1. CH2CHCH2 adlayer on Al-terminated Ni2Al3(10-11), 1.21 nm² surface supercell: optB88-vdW//rev-vdW-DF2 (remark: not checked against measurements) mean formation energy per adsorbate at 0.8 per nm², against CH4(g) and H2(g) 1.49 eV, mean formation energy per adsorbate at 1.7 per nm², against CH4(g) and H2(g) 1.62 eV, mean formation energy per adsorbate at 2.5 per nm², against CH4(g) and H2(g) 1.69 eV, mean formation energy per adsorbate at 3.3 per nm², against CH4(g) and H2(g) 1.88 eV, mean formation energy per adsorbate at 4.1 per nm², against CH4(g) and H2(g) 2.09 eV, mean formation energy per adsorbate at 5.0 per nm², against CH4(g) and H2(g) 2.27 eV